Simulation summary

* Mg2Cd3SSe4 (R3m), (11-20) surface, 6.3 Å film: DFT-LDA calculated energy band gap 2.02 eV
* NaO4I(001) surface (C2/c, monoclinic), slab thickness = 8.8 Å: HSE06 hybrid DFT calculated energy band gap 4.17 eV
* Nb2Si (I4/mcm): r2SCAN meta-GGA calculated energy band gap 0.00 eV
* Mg2Cd4Se5Te (Cm, monoclinic): HSEsol calculated energy band gap 1.66 eV